First-principles data

crystal, space group, system, theory, lattice parameter a [angstrom], lattice parameter b [angstrom], c-axis lattice parameter [angstrom], mean dopant–neighbour distance over the 12 closest atoms [angstrom], volume change per atom [%]
Ir3Ru3W2, Pm, "palladium-on-iridium substitution (PdIr) (site 3 of 3), 1 out of 12", DFT (r2SCAN), 5.463, 4.371, 5.481, 2.733, 0.078